Simulation summary

Calculations on the BaGeIn2Si (100) surface in I4mm, No. 107 (6.9 Å thin film) with DFT-PBEsol (remark: doubtful) yield an electronic density of states near the Fermi level (within about 0.2 eV) of 0.324 states/eV per atom. Calculations on the ordered Hf0.5Ti0.5Si2 (110) surface in F222, No. 22 (4.3 Å thin film) with rev-vdW-DF2 yield an electronic density of states near the Fermi level (within about 0.2 eV) of 0.506 states/eV per atom. With DFT-r2SCAN, we obtain for the (111) surface plane of In (indium) in Im-3m, No. 229 (8.8 Å thin film) (remark: doubtful) an electronic density of states near the Fermi level (within about 0.2 eV) of 0.378 states/eV per atom. With DFT-PBE, we obtain for the Co4Fe (001) surface in Immm, No. 71 (6.3 Å thin film) an electronic density of states near the Fermi level (within about 0.2 eV) of 1.103 states/eV per atom, a spin polarization near E_F of -72.37 % and a highest spin magnetic moment among all atomic sites of 2.684 Bohr magnetons. Calculations on AlCo2Si2 in P-3m1, No. 164 with DFT-PBE yield an electronic density of states near the Fermi level (within about 0.2 eV) of 0.304 states/eV per atom. Calculations on the (010) surface plane of TiSi (titanium monosilicide) in Cmmm, No. 65 (12.3 Å thin film) with DFT-PBEsol yield an electronic density of states near the Fermi level (within about 0.2 eV) of 0.696 states/eV per atom. Calculations on a film, in (110) orientation, of AuPbY (ca. 10 Å thick, outermost gold exchanged for mercury) with DFT-r2SCAN yield an electronic density of states near the Fermi level (within about 0.2 eV) of 0.617 states/eV per atom. Calculations on a (0001) film of Sb (about 7 Å thick, with Sn for the outermost Sb) with revPBE yield an electronic density of states near the Fermi level (within about 0.2 eV) of 0.816 states/eV per atom. With DFT-PBEsol, we obtain for the InMg (110) surface in P4/mmm, No. 123 (18.3 Å thin film) an electronic density of states near the Fermi level (within about 0.2 eV) of 0.424 states/eV per atom. Calculations on rock-salt zirconium carbide with WC yield an electronic density of states near the Fermi level (within about 0.2 eV) of 0.156 states/eV per atom and a ⟨v_F⟩ of 5.582 10⁵ m/s. Calculations on GeSiW in I4mm, No. 107 with DFT-PBEsol yield an electronic density of states near the Fermi level (within about 0.2 eV) of 0.161 states/eV per atom, a ⟨v_F⟩ of 4.933 10⁵ m/s, a VRH shear modulus G of 167.4 GPa, an isotropic Young's modulus in the Voigt–Reuss–Hill (VRH) scheme of 397.7 GPa, an elastic stiffness constant C11 of 385.7 GPa and an elastic stiffness constant C12 of 137.2 GPa. With DFT (LDA), we obtain for the Co2Rh (010) surface in Immm, No. 71 (3.6 Å thin film) an electronic density of states near the Fermi level (within about 0.2 eV) of 1.803 states/eV per atom, a spin polarization near E_F of -50.56 % and a highest spin magnetic moment among all atomic sites of 1.851 Bohr magnetons. Calculations on the BCoNi (010) surface in Ima2, No. 46 (9.8 Å thin film) with DFT-PBEsol yield an electronic density of states near the Fermi level (within about 0.2 eV) of 0.953 states/eV per atom and a highest spin magnetic moment among all atomic sites of 1.298 Bohr magnetons. Calculations on Fe2NiPt in Pmmm, No. 47 with DFT-PBEsol yield an electronic density of states near the Fermi level (within about 0.2 eV) of 0.625 states/eV per atom, a ⟨v_F⟩ of 4.066 10⁵ m/s, a spin polarization near E_F of -41.98 % and a highest spin magnetic moment among all atomic sites of 2.691 Bohr magnetons. Calculations on the Cl2Ni3P2 (010) surface in C2/m, No. 12 (6.3 Å thin film) with DFT-PBE yield an electronic density of states near the Fermi level (within about 0.2 eV) of 0.454 states/eV per atom. With DFT-PBE, we obtain for the AuCoSe4 (010) surface in P21/c, No. 14 (9.0 Å thin film) an electronic density of states near the Fermi level (within about 0.2 eV) of 0.634 states/eV per atom. With DFT-PBE, we obtain for the delta′-niobium nitride (11-20) surface (10.4 Å thin film) an electronic density of states near the Fermi level (within about 0.2 eV) of 0.409 states/eV per atom. When Ni (Fm-3m) is measured, the ordered moment is 0.6 μB (fcc, for Ni, 0 K, neutron diffraction). With AM05, we obtain for Ni in Fm-3m an electronic density of states near the Fermi level (within about 0.2 eV) of 1.689 states/eV per atom, a ⟨v_F⟩ of 2.852 10⁵ m/s, a spin polarization near E_F of -79.27 % and a highest spin magnetic moment among all atomic sites of 0.601 Bohr magnetons. Calculations on an atomically thin sheet of HfTaTe4 in P2/m, No. 10 (2L) with r2SCAN+D3(BJ) yield an electronic density of states near the Fermi level (within about 0.2 eV) of 0.475 states/eV per atom. With WC, we obtain for the Al5Co2 (100) surface in C2/m, No. 12 (4.2 Å thin film) an electronic density of states near the Fermi level (within about 0.2 eV) of 0.707 states/eV per atom. With DFT (LDA), we obtain for an atomically thin sheet of Hf2Se4Te2Zr in C2/m, No. 12 (1L nanosheet) (remark: doubtful) an electronic density of states near the Fermi level (within about 0.2 eV) of 0.157 states/eV per atom. With revPBE, we obtain for the AuCuSn (001) surface in I4/mmm, No. 139 (12.8 Å thin film) (remark: doubtful: the k-mesh, or the interpolation on it, may be too coarse) an electronic density of states near the Fermi level (within about 0.2 eV) of 0.406 states/eV per atom. With DFT (LDA), we obtain for the ordered NiGe0.5Si0.5 (100) surface in P21, No. 4 (9.2 Å thin film) an electronic density of states near the Fermi level (within about 0.2 eV) of 0.384 states/eV per atom. Calculations on an atomically thin sheet of Se4SnV in C2/m, No. 12 (1L nanosheet) with PBE+D3(BJ) yield an electronic density of states near the Fermi level (within about 0.2 eV) of 0.513 states/eV per atom and a highest spin magnetic moment among all atomic sites of 1.112 Bohr magnetons.